{"formula": "Bi2VO5", "sg": "Cmc21, no. 36", "xc": "DFT-r2SCAN", "ΔEf [eV per atom]": -1.81}